formula, symmetry, case, functional, ΔEf [eV]
Ti₂VCN₂, "I4/mmm, no. 139", "neutral N-on-C antisite, 30 atoms per supercell, pure elements as reference", DFT-PBEsol, -1.50